When PdNi2Ge2 (space group Pm) is calculated with PBEsol, the elastic-constant Debye temperature TD is 324.1 K.

We ran PET-OMat-S (machine-learned potential) on Al2 Ni1 Pt5 (space group I4/mmm, #139) and found that its elastic-constant Debye temperature TD is 314.9 K.

When B4 Fe1 Ni5 (space group C2/m, #12) is calculated with MACE-MPA-0 (machine-learned potential), the elastic-constant Debye temperature TD is 507.2 K.

We ran r2SCAN on C1 Ge2 Si9 Sn2 (space group Cm, #8) and found that its elastic-constant Debye temperature TD is 474.9 K.

When Cu1 Rh2 Ti2 Zn1 (space group C2/m, #12) is calculated with PET-OMat-S (machine-learned potential), the elastic-constant Debye temperature TD is 339.8 K.

We ran LDA on Cs2SrSn2S4 (space group C2/m) and found that its elastic-constant Debye temperature TD is 183.6 K.

When N1 Y3 Zn1 (space group Cmcm, #63) is calculated with PBEsol, the elastic-constant Debye temperature TD is 331.3 K.

We ran PBEsol on Ca2 Cl5 Rb1 (space group Immm, #71) and found that its elastic-constant Debye temperature TD is 250.0 K.

We ran PBEsol on Cd1 O2 Zn1 (space group Cm, #8) and found that its elastic-constant Debye temperature TD is 284.9 K.

When K2 Li2 S4 Ti1 (space group P1, #1) is calculated with MACE-MPA-0+D3(BJ) (machine-learned potential), the elastic-constant Debye temperature TD is 280.1 K.

When Al3 Ga2 P5 (space group Imm2, #44) is calculated with r2SCAN, the elastic-constant Debye temperature TD is 510.4 K.

When S1 Se4 Te3 Zn8 (space group R3m, #160) is calculated with Stillinger-Weber (force field), the elastic-constant Debye temperature TD is 290.8 K.

We ran PBEsol on As1 In1 N4 Zn2 (space group Pmn21, #31) and found that its elastic-constant Debye temperature TD is 496.0 K.

When Au3 Sr1 (space group R-3m, #166) is calculated with PBEsol, the elastic-constant Debye temperature TD is 156.4 K.

When Ce1 In8 Pd2 (space group C2/m, #12) is calculated with PET-OMat-S (machine-learned potential), the elastic-constant Debye temperature TD is 192.2 K.

We ran EAM (force field) on Co6 Fe2 Pt1 (space group C2/m, #12) and found that its elastic-constant Debye temperature TD is 290.4 K.

When RbCrSe2 (space group R-3m) is calculated with PBEsol, the elastic-constant Debye temperature TD is 272.9 K.

When BaSrZrS2Te2 (space group Cmcm) is calculated with PET-OMat-S+D3(BJ) (machine-learned potential), the elastic-constant Debye temperature TD is 228.2 K.

When Co4 Ge3 Nb4 Si1 (space group P-43m, #215) is calculated with r2SCAN, the elastic-constant Debye temperature TD is 505.1 K.

When Ba1 Ge1 N4 Sn1 Sr1 (space group I-4, #82) is calculated with r2SCAN, the elastic-constant Debye temperature TD is 347.8 K.

When As1 Cd1 Ge1 P1 (space group Cc, #9) is calculated with PBEsol, the elastic-constant Debye temperature TD is 292.6 K.

When Cu3 Pt1 Ru1 Ta1 (space group R3m, #160) is calculated with MACE-MPA-0 (machine-learned potential), the elastic-constant Debye temperature TD is 273.0 K.

When Ge1 Si2 Sn3 (space group Cm, #8) is calculated with PET-OMat-S (machine-learned potential), the elastic-constant Debye temperature TD is 274.4 K.

When Ge1 N2 Sr1 (space group P21/c, #14) is calculated with PBEsol, the elastic-constant Debye temperature TD is 328.0 K.

We ran PBEsol on Sr2ZnGa2 (space group C2/m) and found that its elastic-constant Debye temperature TD is 236.8 K.

We ran SevenNet-l3i5+D3(BJ) (machine-learned potential) on Ba5 O8 Sr1 Ti1 (space group Immm, #71) and found that its elastic-constant Debye temperature TD is 346.7 K.

When Ir1 Mo1 Ti3 (space group Cmcm, #63) is calculated with PBEsol, the elastic-constant Debye temperature TD is 392.0 K.

We ran r2SCAN on CaZrAsPO8 (space group Cm) and found that its elastic-constant Debye temperature TD is 437.0 K.

We ran MACE-MPA-0 (machine-learned potential) on Cr3 Hf5 N4 Zn4 (space group Cm, #8) and found that its elastic-constant Debye temperature TD is 329.2 K.

When Ra4TeSH4 (space group Cmmm) is calculated with r2SCAN, the elastic-constant Debye temperature TD is 161.9 K.

We ran PBEsol on Cd4 S1 Se2 Te1 (space group I-42m, #121) and found that its elastic-constant Debye temperature TD is 183.1 K.

When Ga1 I4 Na3 (space group I4/mmm, #139) is calculated with PBEsol, the elastic-constant Debye temperature TD is 155.4 K.